Simulation summary

crystal & case & functional & remark & Vineyard attempt frequency (along [010]) [THz] & magnitude of the saddle's imaginary frequency (along [010]) [THz] \\
\hline
Mo surface vacancy of Si-terminated MoSi2(101) in the C11b structure & most stable termination, unreconstructed & DFT-r2SCAN & not checked against measurements; its lowest form is Si vacancy plus Si on Mo's site; a lower path may exist; may depend on the cell's size; may not be converged with the cell's size; uses lower magnetic states in which it wasn't relaxed; this ideal face wouldn't be stable in equilibrium & 49 & 1.8 \\